DFT results

We ran r2SCAN+rVV10 on Pm-3m ScAl3(110) on R-3m RbDyS2(10-14) (remark: this method failed a lab check: work of separation) and found that its work of separation is 0.971 J/m². When SrTl(110) (Pm-3m) on zirconia(110) (Pca2_1) is calculated with r2SCAN+rVV10, the shortest distance across is 2.37 Å and the interface dipole is 1.26 eV.